Computed values

Crystal	System	Method	Remark	Valence band offset relative to the wurtzite phase (anion-aligned) [eV]	Conduction band minimum relative to that of the wurtzite phase, anion-aligned [eV]
rs-GaN with 8.33 cation% Ca and 8.33 cation% Ge	stress-free, one quasi-random Ga40Ca4Ge4N48 cell	HSE06 on r2SCAN+rVV10 geometries	not checked against measurements	0.00	-0.45